Calculated properties

* AuCu2I3 [#156], uniaxially strained by -1.2% along [11-20]: GLLB-SC mean electron effective mass 0.14 m_e
* ZrSnSi2O8 [#6], constrained to the ZrTiSi2O8 lattice: PBEsol mean electron effective mass 0.91 m_e
* orthorhombic germanium(II) sulfide: revPBE mean electron effective mass 0.26 m_e
* SiO2 [C2/c], +0.8% biaxial strain in the (010) plane: AM05 mean electron effective mass 0.57 m_e; vs experiment: SiO2 (amorphous): electron mass 0.5 m_e (film, tunnelling effective mass, thermally grown thin oxide, Fowler-Nordheim tunnelling)